DFT results

## Zn4Se3Te [P3m1]
WC results
calculated band gap: 0.58 eV

## Cs2TlBiBr6 [Fm-3m]
PW91 results
calculated band gap: 1.74 eV

## ordered NaBr0.25Cl0.75 [Pm-3m, no. 221], +4.5% biaxial strain in the (001) plane
revPBE+D3(BJ) results
calculated band gap: 4.89 eV

## β-NaGaO2
HSE06@PBE results
calculated band gap: 4.63 eV

## NbMoS4 [P-6m2], +1% uniaxial strain along [1-100], other dimensions held
r2SCAN results
calculated band gap: 0.00 eV

## Rb4PtPdC4 [P-3m1, no. 164]
LDA results
calculated band gap: 1.26 eV

## wurtzite AlN, +2.4% uniaxial strain along [11-20], other dimensions held
GW (G₀W₀@LDA) results
calculated band gap: 5.53 eV
experiment: unstrained AlN (adamantine, P63mc): band gap = 6.2 eV (300 K)

## ZnIn2O4 [Pnma, no. 62], at 6 GPa
PBEsol results
calculated band gap: 0.69 eV